Simulation summary

α-cristobalite SiO2(101) surface with 4.9 NH2 groups per nm², etch step (*O)3Si(NH2) + HF(g) → (*O)3SiF + NH3(g) (HF replacing NH2), simulation box with 1.63 nm² in-plane area; r2SCAN+rVV10 (remark: not checked against measurements; the surface is metastable, as it has a lower form); adsorption energy of the pre-reaction complex (negative if exothermic): -0.70 eV; E(separated products) − E(separated reactants): -0.71 eV; overall reaction energy at the best site identified (reactants and products both separated): -0.85 eV; energy of the adsorbed products relative to the separated reactants: -1.08 eV; E_des of the gaseous product: 0.37 eV